| formula | space group | system | method | remark | result |
|---|---|---|---|---|---|
| cubic copper monoselenide (CuSe) | F-43m | - | PBE+D3(BJ) | - | density of electronic states g(E) within roughly 0.2 eV on either side of the Fermi level 0.787 states/eV per atom; ⟨vF⟩ 5.393 10⁵ m/s; energy per atom referenced to the Cmcm structure 12.55 meV per atom |
| cubic strontium scandium rhenium oxide Sr2ScReO6 | Fm-3m | - | PBEsol | - | density of electronic states g(E) within roughly 0.2 eV on either side of the Fermi level 0.421 states/eV per atom |
| orthorhombic ordered Ta0.75Nb0.25Si | Pmmm | - | PBEsol | - | density of electronic states g(E) within roughly 0.2 eV on either side of the Fermi level 0.562 states/eV per atom |
| PdNi3Si4 | Pm | -0.75% biaxial strain in the (001) plane | r2SCAN | - | density of electronic states g(E) within roughly 0.2 eV on either side of the Fermi level 0.249 states/eV per atom |
| orthorhombic FePdPtNi intermetallic | Pmmm | lattice fixed to that of FeCoPtNi | PBEsol | - | density of electronic states g(E) within roughly 0.2 eV on either side of the Fermi level 0.883 states/eV per atom; ⟨vF⟩ 3.159 10⁵ m/s; spin polarisation of the electronic states near the Fermi level -56.02 %; largest local magnetic moment (spin contribution) 2.964 Bohr magnetons |
| trigonal hafnium niobium chromium nitride HfNbCrN3 | P3m1 | uniaxial [0001] strain of +2%, laterally clamped | PBEsol | - | density of electronic states g(E) within roughly 0.2 eV on either side of the Fermi level 0.351 states/eV per atom; spin polarisation of the electronic states near the Fermi level -5.43 %; largest local magnetic moment (spin contribution) 1.991 Bohr magnetons; total energy per atom referenced to zero strain 4.772 meV per atom; axial stress under uniaxial loading (tensile positive) 7.932 GPa |
| WC-type molybdenum phosphide | - | biaxially strained by -1% in the (0001) plane | PBE+D2 | - | density of electronic states g(E) within roughly 0.2 eV on either side of the Fermi level 0.378 states/eV per atom; ⟨vF⟩ 6.382 10⁵ m/s; total energy per atom referenced to zero strain 3.580 meV per atom; average in-plane stress (σxx + σyy)/2 (tensile > 0) -4.089 GPa |
| orthorhombic La3Sc intermetallic | Imm2 | uniaxial [010] strain of +2.4%, laterally clamped | BLYP | doubtful: the average over energy may be far from the value at the Fermi level itself, and can even change the other way | density of electronic states g(E) within roughly 0.2 eV on either side of the Fermi level 1.913 states/eV per atom |
| monoclinic niobium platinum selenide NbPtSe4 | P2/m | 8 GPa | LDA | - | density of electronic states g(E) within roughly 0.2 eV on either side of the Fermi level 0.634 states/eV per atom |
| rhombohedral Zr2CN | R-3m | (0001) biaxial strain, ε∥ = +1.5%, ε⊥ = 0 | r2SCAN | - | density of electronic states g(E) within roughly 0.2 eV on either side of the Fermi level 0.243 states/eV per atom; ⟨vF⟩ 8.465 10⁵ m/s |
| orthorhombic gallium aluminum sulfide GaAlS3 | Imma | - | optB88-vdW | - | density of electronic states g(E) within roughly 0.2 eV on either side of the Fermi level 0.119 states/eV per atom |
| orthorhombic lutetium vanadium germanide LuVGe4 | F222 | - | WC | - | density of electronic states g(E) within roughly 0.2 eV on either side of the Fermi level 0.445 states/eV per atom |